DFT results

Calculations on SiO2 (silica) [P41212] (α-cristobalite, shear on (010) along [100], other stresses relaxed) with r2SCAN yield a Si-O bond length (most elongated bond of this type) under a shear strain of 17.5% of 1.616 angstrom, a Si-O bond length (most elongated bond of this type) under a shear strain of 21% of 1.618 angstrom, a Si-O bond length (most elongated bond of this type) under a shear strain of 24.5% of 1.620 angstrom, a Si-O bond length (most elongated bond of this type) under a shear strain of 28% of 1.623 angstrom, a Si-O bond length (most elongated bond of this type) under a shear strain of 31.5% of 1.626 angstrom and a Si-O bond length (most elongated bond of this type) under a shear strain of 35% of 1.629 angstrom.